isolated Mo atom on free-standing monolayer h-BN with a four-atom hole (one N and its 3 neighbours) passivated by one H on each of its 6 rim atoms; rev-vdW-DF2 on r2SCAN+rVV10 geometries (remark: the same calculation in r2SCAN+rVV10 missed its lab check); energy relative to the free atom (at the transition state for passing through) 0.82 eV; energy relative to an adatom on the pristine sheet (at the transition state for passing through) 1.08 eV
gas-phase reaction AuMe3(PH3) → AuMe3 + PH3; a collision-limit estimate on r2SCAN-D4//PBE0-D3(BJ) (remark: not checked against measurements); log10 of an upper bound on the high-pressure rate constant in s⁻¹ (200 °C) 4.5; log10 of an upper bound on the high-pressure rate constant in s⁻¹ (300 °C) 6.8; log10 of an upper bound on the high-pressure rate constant in s⁻¹ (400 °C) 8.4
F on O's site in a stack of amorphous Ta₂O₅ between TiN(001) electrodes with 5.2 more O per nm², d = 2.0 Å from the electrode's outermost plane, interface 1, 1 Ta + 1 Ti coordination, 8.6×10¹³ cm^-2; r2SCAN (remark: one site in one model; not checked against measurements); formation energy at the electrode's Fermi level (against F2 molecules and O2 molecules) -0.53 eV
In-Ga-Zn oxide (amorphous, 5:1:6 metal atomic ratio), H atom (neighbours Zn at 1.62 Å (which has 3 O), In at 2.04 Å (5 O); nearest O at 2.71 and 2.83 Å) at interstitial H (charge -1; as H on metal; nearest metals Zn at 1.6 Å, In at 2.0 Å, Zn at 3.0 Å, Ga at 3.1 Å and Zn at 3.2 Å); r2SCAN (remark: such values missed their lab check, which had only other elements; a learned potential made the glass; usually not the lowest form at this charge); quadrupole coupling C_Q of ²H 0.069 MHz; field-gradient asymmetry η 0.14